First-principles data

Li4MnOBr4 (P3m1) by DFT (r2SCAN) => total magnetic moment per atom 0.00 Bohr magnetons per atom
Sr2ZnP2 (Pmmn) by r2SCAN+rVV10 => total magnetic moment per atom 0.00 Bohr magnetons per atom